First-principles data

HSE06+D3(BJ) run on HfTiTe4 in P2/m, tantalum-on-hafnium substitution, 1 in 4 finished: N(E) within ~0.4 eV of EF = 0.340 states/eV per atom
DFT (r2SCAN) run on Cs2PdTeO6 in P-3m1, neutral Kr interstitial, 30-atom cell, from the pure elements finished: defect formation enthalpy ΔHf = 2.21 eV
DFT (r2SCAN) run on Cd5Sn3Se8 in R-3m, neutral missing cadmium atom (site 2 of 3), 32-atom cell finished: N(E) within ~0.4 eV of EF = 0.213 states/eV per atom
DFT-PBEsol run on TaW4Mo5 in P4/mmm finished: bulk modulus = 291 GPa
WC run on CaAgZn4 in F-43m, scandium-on-calcium substitution, 1 in 4 finished: N(E) within ~0.4 eV of EF = 0.413 states/eV per atom
DFT (r2SCAN) run on MgCuAs in P63mc, (10-10) face, 14.2 Å film finished: calculated E_gap = 0.00 eV
vdW-DF-cx run on Mg2CdHg2Te5 in C222 (remark: doubtful: it includes the strain energy of another functional's geometry) finished: energy of mixing ΔE_mix (reference states: Mg2Cd3Te5 and Mg2Hg3Te5, both in space group I-4m2) = -0.989 meV atom⁻¹
vdW-DF-cx run on SrGeN2 in I-42d, (110) surface, 4.0 Å film (remark: doubtful: it includes the strain energy of another functional's geometry) finished: surface energy per unit area = 1.26 J/m²
PBEsol+D3(BJ) run on Ba2MgAsSb, (100) film, about 10 Å thick (on the ordered crystal's own axes), with Sr for the outermost Ba finished: calculated E_gap = 0.87 eV
DFT (r2SCAN) run on BaZnGa2Al in I-4m2, neutral Al interstitial, 25-atom cell, from the pure elements finished: defect formation enthalpy ΔHf = 2.33 eV
PBEsol+SOC run on Li2HgBr4 in I-42m, neutral antisite mercury on the lithium sublattice, 35-atom cell (remark: doubtful: the moment doesn't fit the electron count, so bands are partly filled on this k-mesh) finished: total spin moment ms of the cell = 0.751 Bohr magnetons, largest local spin magnetic moment μ_spin = 0.233 Bohr magnetons, maximum absolute m_orb over all atomic sites = 0.002 Bohr magnetons
PET-OMat-S (machine-learned potential) run on HfPdCu in P4/nmm, Ni substituting for Pd, 1 in 8 finished: energy of substitution = 0.63 eV
HISS run on Zr4In2N in I41/amd, (001) surface, 13.8 Å film (remark: doubtful: it includes the strain energy of another functional's geometry) finished: surface energy per unit area = 1.26 J/m²
DFT-PBEsol run on MgYIr4 in F-43m, platinum-on-iridium substitution, 25% Pt finished: N(E) within ~0.4 eV of EF = 0.743 states/eV per atom
DFT-PBEsol run on Y4AsSe3 in Pm-3m, neutral native arsenic interstitial, 32-atom cell finished: N(E) within ~0.4 eV of EF = 0.372 states/eV per atom
DFT (r2SCAN) run on B2 ScAg in Pm-3m, (110) face, 14.4 Å film finished: N(E) within ~0.2 eV of EF = 0.908 states/eV per atom
PET-OMat-S+D3(BJ) (machine-learned potential) run on Bi2Se2Te in R3m, 2D sheet, 2 layers finished: cleaving energy = 0.39 J/m²
r2SCAN+D4 run on trigonal Na3InCl6 finished: calculated E_gap = 4.56 eV
DFT (r2SCAN) run on half-Heusler NbCoGe, (110) face, 10.0 Å film finished: mean nearest-neighbour distance = 2.380 Å, vertical distance between the film's topmost and bottommost nuclei = 8.064 Å, minimum interatomic distance = 2.329 Å
DFT (LDA) run on Ca3NiIn3Ge2 in P-62m, (10-10) face, 18.9 Å film finished: N(E) within ~0.2 eV of EF = 0.482 states/eV per atom
hybrid DFT (HSE06) run on Pd3Pb2Se2 in R-3m, neutral native lead interstitial, 28-atom cell, from the pure elements (remark: doubtful: it includes the strain energy of another functional's geometry) finished: defect formation enthalpy ΔHf = 1.85 eV
DFT-PBEsol run on HfZrCS in P-3m1, neutral S-on-C antisite (next to 6 Zr), 32-atom cell, from the pure elements finished: defect formation enthalpy ΔHf = 0.14 eV
DFT (r2SCAN) run on L12 Ni3Ge in Pm-3m, manganese-on-germanium substitution, 1 in 8 finished: energy of substitution = 0.49 eV
r2SCAN+rVV10 run on YSc3Ni4 in R-3m finished: N(E) within ~0.2 eV of EF = 0.626 states/eV per atom
PBEsol+DMFT run on Co2Pt2Cu3 in C2/m finished: largest persistent d-electron local moment in the paramagnet = 1.536 Bohr magnetons, max. instantaneous d moment = 1.841 Bohr magnetons, ratio of the quasiparticle effective mass to the band mass = 6.477
vdW-DF-cx run on Lu2MoWN6 in R3 (remark: doubtful: it includes the strain energy of another functional's geometry) finished: E_f = -1.32 eV/atom
hybrid DFT (HSE06) run on CsTlCu2Cl4 in I222 finished: cell volume per atom = 33.1 Å³/atom
PBEsol+D3(BJ) run on Cs2CaCl2I2 in I4/mmm, (100) surface, 8.1 Å film finished: IP = 4.82 eV
optB88-vdW run on Pt2SSe3 in P3m1, neutral S interstitial, 24-atom cell, from the pure elements (remark: doubtful: it includes the strain energy of another functional's geometry) finished: defect formation enthalpy ΔHf = 1.89 eV
r2SCAN+SOC run on LaAu2Ag2 in I4/mmm, (100) face, 8.0 Å film finished: work function φ = 3.56 eV
hybrid DFT (HSE06) run on Cs2TeCl4Br2 in I4/mmm, (100) face, 3.8 Å film finished: electron affinity = 3.19 eV
DFT (r2SCAN) run on Cd2OS in P3m1, neutral missing cadmium atom (next to 3 O and 1 S), 36-atom cell finished: average outward breathing displacement of the defect's nearest neighbours = 0.366 Å, largest host-atom relaxation distance = 0.567 Å